Simulation summary

r2SCAN, harmonic predicts that LiSc4Ge4 (Pnma) has a root-mean-square displacement of Ge along one axis at 298 K by r2SCAN of 0.0813 Å. r2SCAN, harmonic gives Ni3Ge2 (R-3m) a root-mean-square displacement of Ge along one axis at 298 K by r2SCAN of 0.0732 Å. r2SCAN, harmonic predicts that LiEr4Ge4 (Pnma) has a root-mean-square displacement of Ge along one axis at 298 K by r2SCAN of 0.0837 Å.